{"formula": "tetragonal LiY2Si2", "sg": "P4/mbm", "xc": "r2SCAN", "net magnetic moment μ [μ_B/atom]": 0.1}
{"formula": "Hf2Ti3P2", "sg": "C2/m", "xc": "r2SCAN", "net magnetic moment μ [μ_B/atom]": 0.0}